Calculated properties

Pd2AsTe3 in P-3m1, No. 164 by r2SCAN -> density 7.907 g/cm³, mean distance to the nearest neighbour 2.642 Å, lattice constant a 8.035 Å, lattice constant c 5.038 Å, mean distance from the As site to its 3 nearest neighbours 2.596 Å
YScTe4 in C2/m, No. 12 by r2SCAN -> density 6.089 g/cm³, mean distance to the nearest neighbour 2.949 Å, lattice constant a 7.190 Å, lattice constant b 14.19 Å, lattice constant c 7.368 Å, β of the conventional cell 110.8 °
Mg2TiO4 in I-42d by PBEsol -> density 3.018 g/cm³, mean distance to the nearest neighbour 1.864 Å, lattice constant a 7.130 Å, lattice constant c 6.947 Å, mean distance from the Ti site to its 4 nearest neighbours 1.822 Å [measured: Mg2TiO4 (Fd-3m): density 3.52 g/cm³ (293 K)]
Cu2SiSTe2 in I4mm, No. 107 by PBEsol -> density 6.051 g/cm³, mean distance to the nearest neighbour 2.427 Å, lattice constant a 3.607 Å, lattice constant c 18.67 Å, mean distance from the Cu site to its first shell of neighbours 2.687 Å
Ru8Al in I4/mmm, No. 139 by PBEsol -> density 11.33 g/cm³, mean distance to the nearest neighbour 2.548 Å, lattice constant a 9.386 Å, lattice constant c 2.781 Å, mean distance from the Ru site to its first shell of neighbours 2.725 Å
TaNi5Al4 in P4/mmm by r2SCAN -> density 7.939 g/cm³, mean distance to the nearest neighbour 2.489 Å, lattice constant a 2.824 Å, lattice constant c 15.27 Å, mean distance from the Ni site to its first shell of neighbours 2.581 Å
BaIrGa2 in P63/mmc by r2SCAN -> density 8.216 g/cm³, mean distance to the nearest neighbour 2.772 Å, lattice constant a 4.299 Å, lattice constant c 11.84 Å, shortest distance from Ir to another atom 2.549 Å
HfSb in P63/mmc, No. 194 by r2SCAN -> density 10.30 g/cm³, mean distance to the nearest neighbour 2.870 Å, lattice constant a 4.102 Å, lattice constant c 13.28 Å, mean distance from the Sb site to its 6 nearest neighbours 2.893 Å
Ti3S2Te4 in P3m1, No. 156 by r²SCAN+D3(BJ) -> density 5.406 g/cm³, mean distance to the nearest neighbour 2.608 Å, lattice constant a 3.636 Å, lattice constant c 19.27 Å, mean distance from the Ti site to its first shell of neighbours 2.578 Å
LaIr2SnSi in I4mm, No. 107 by r2SCAN -> density 11.24 g/cm³, mean distance to the nearest neighbour 2.604 Å, lattice constant a 4.239 Å, lattice constant c 11.02 Å, mean distance from the Sn site to its 5 nearest neighbours 2.696 Å
MgCu2In2S5 in Cm by r2SCAN -> density 4.152 g/cm³, mean distance to the nearest neighbour 2.347 Å
InSnSe in R-3m, No. 166 by r²SCAN+D3(BJ) -> density 5.459 g/cm³, mean distance to the nearest neighbour 2.714 Å, lattice constant a 4.296 Å, lattice constant c 35.68 Å, mean distance from the Se site to its 3 nearest neighbours 2.707 Å
InTaO4 in Pnc2, No. 30 by HSE06 -> density 8.229 g/cm³, mean distance to the nearest neighbour 1.950 Å
SrCaSe4 in Imma by PBEsol -> density 4.474 g/cm³, mean distance to the nearest neighbour 2.782 Å, lattice constant a 10.60 Å, lattice constant b 11.16 Å, lattice constant c 11.13 Å
La6In3PSe2 in C2/m, No. 12 by r2SCAN -> density 5.983 g/cm³, mean distance to the nearest neighbour 3.019 Å, lattice constant a 20.49 Å, lattice constant b 4.356 Å, lattice constant c 9.147 Å, β of the conventional cell 111.7 °
Cu2TlAlSe4 in Ama2, No. 40 by r2SCAN -> density 5.899 g/cm³, mean distance to the nearest neighbour 2.422 Å, lattice constant a 8.079 Å, lattice constant b 8.081 Å, lattice constant c 11.63 Å
In3S4 in C2/m, No. 12 by r2SCAN -> density 4.919 g/cm³, mean distance to the nearest neighbour 2.633 Å, lattice constant a 12.81 Å, lattice constant b 3.827 Å, lattice constant c 6.607 Å, β of the conventional cell 99.93 °
CrCd3Te4 in P-43m by PBEsol -> density 5.711 g/cm³, mean distance to the nearest neighbour 2.805 Å, lattice constant a 6.395 Å, mean distance from the Cd site to its 4 nearest neighbours 2.798 Å
LaCo2B2 in I4/mmm, No. 139 by r2SCAN -> density 7.022 g/cm³, mean distance to the nearest neighbour 2.194 Å, lattice constant a 3.583 Å, lattice constant c 10.26 Å, mean distance from the Co site to its 4 nearest neighbours 1.976 Å [measured: a = 3.61, c = 10.2 Å (ThCr2Si2 type, polycrystal, powder X-ray diffraction)]
CaTeO4 in I41/a, No. 88 by PBEsol -> density 4.935 g/cm³, mean distance to the nearest neighbour 1.940 Å, lattice constant a 5.254 Å, lattice constant c 11.29 Å, mean distance from the Te site to its 4 nearest neighbours 1.849 Å
Sc2Te2Se in Immm, No. 71 by r2SCAN -> density 4.992 g/cm³, mean distance to the nearest neighbour 2.796 Å, lattice constant a 3.946 Å, lattice constant b 5.866 Å, lattice constant c 12.19 Å, mean distance from the Te site to its 4 nearest neighbours 2.920 Å
BePbHgSe3 in Cm, No. 8 by HSE06 -> density 6.677 g/cm³, mean distance to the nearest neighbour 2.420 Å, lattice constant a 13.72 Å, lattice constant b 4.039 Å, lattice constant c 6.328 Å, β of the conventional cell 111.9 °
Ta5AlC2 in P-6m2, No. 187 by r2SCAN -> density 13.47 g/cm³, mean distance to the nearest neighbour 2.368 Å, lattice constant a 3.069 Å, lattice constant c 14.45 Å, mean distance from the Ta site to its first shell of neighbours 2.616 Å
ordered Hf1.5Zr0.5C in C2/m, No. 12 by r2SCAN -> density 10.90 g/cm³, mean distance to the nearest neighbour 2.264 Å, lattice constant a 11.23 Å, lattice constant b 6.584 Å, lattice constant c 6.489 Å, β of the conventional cell 124.3 °
Sn3Zn3Se4Te2 in P3m1, No. 156 by PBEsol -> density 5.084 g/cm³, mean distance to the nearest neighbour 2.602 Å, lattice constant a 4.066 Å, lattice constant c 25.62 Å, mean distance from the Sn site to its 4 nearest neighbours 3.017 Å
VRu3 in P63/mmc by r2SCAN -> density 10.90 g/cm³, mean distance to the nearest neighbour 2.615 Å, lattice constant a 5.428 Å, lattice constant c 4.228 Å, mean distance from the Ru site to its 12 nearest neighbours 2.675 Å
SrMn2Te3 in P-3m1, No. 164 by HSE06 (remark: not the ground state) -> density 5.515 g/cm³, mean distance to the nearest neighbour 3.021 Å, lattice constant a 4.342 Å, lattice constant c 10.70 Å, mean distance from the Mn site to its 6 nearest neighbours 2.983 Å
Ag7Ga2 in P-3m1, No. 164 by r2SCAN -> density 9.667 g/cm³, mean distance to the nearest neighbour 2.747 Å, lattice constant a 4.578 Å, lattice constant c 8.466 Å, mean distance from the Ga site to its 8 nearest neighbours 2.787 Å
zinc-blende GaSb in F-43m, No. 216, (001) plane strained biaxially by -1.6% by r2SCAN -> density 5.619 g/cm³, mean distance to the nearest neighbour 2.639 Å, shortest distance from Ga to its first shell of neighbours 2.639 Å, longest distance from Ga to its first shell of neighbours 2.639 Å, strain normal to the (001) plane 1.347 % [measured: unstrained GaSb (F-43m): density 5.61 g/cm³ (300 K)]
Ti4Ge2SnPb in P2/m, No. 10 by r2SCAN -> density 7.017 g/cm³, mean distance to the nearest neighbour 2.625 Å, lattice constant a 6.256 Å, lattice constant b 3.610 Å, lattice constant c 7.249 Å, β of the conventional cell 106.7 °
GdNi4In in F-43m by PBEsol -> density 9.956 g/cm³, mean distance to the nearest neighbour 2.591 Å, lattice constant a 6.967 Å, mean distance from the Gd site to its 16 nearest neighbours 2.922 Å [measured: a = 7.059 Å (MgCu4Sn type)]
ZrAuAl in Pnma by r2SCAN -> density 9.480 g/cm³, mean distance to the nearest neighbour 2.671 Å, lattice constant a 6.688 Å, lattice constant b 4.321 Å, lattice constant c 7.641 Å, mean distance from the Al site to its 10 nearest neighbours 2.876 Å